Simulation summary

PET-OMat-S (machine-learned potential) run on ThAg2Cs2S4 [C2/m, #12] (remark: without LO-TO splitting) finished: ω_max(Γ) = 275 cm^-1